Simulation summary

Task: estimate the r2SCAN result for the (110) NbW2Ge2Si4 surface (I4mm) (6.9 Å slab).
Answer: γ_surf 2.13 J/m^2

Q: What does rVV10 give for a neutral Se vacancy (site 5 of 5) in Hf3Sn2Se5Te5 (P1) (30-atom cell)?
A: The DOS near EF (about ±0.4 eV) is 0.306 states/eV per atom.